Computed values

| Compound | Theory | Remark | Reaction barrier referenced to the separately adsorbed reactants [eV] |
|---|---|---|---|
| conversion of adsorbed CH3NC(CH3)O and adsorbed oxygen into adsorbed CH3C(O)NCH2 and adsorbed OH on Ru(10-15) | RPBE//rev-vdW-DF2 | - | 2.11 |
| conversion of adsorbed C2H2 and adsorbed oxygen into adsorbed CHC and adsorbed OH on Mo(110) | r2SCAN+rVV10//rev-vdW-DF2 | the same calculation in rev-vdW-DF2 missed its lab check | 1.82 |